crystal & space group & system & theory & remark & O–P bond length at the defect (64-site supercell, single k-point) [angstrom] \\
\hline
α-Ge & - & P–O complex (P$_{\mathrm{Ge}}$–O$_{\mathrm{i}}$), experimental lattice parameters, charge state +1, Cs symmetry & RPBE & - & 1.593 \\
zincblende InP & F$\bar{4}$3m, no. 216 & O interstitial, q = 0, point group C1, approximately Cs & HSE06 at r2SCAN's lattice & the defect has a further local mode, which wasn't calculated & 1.577 \\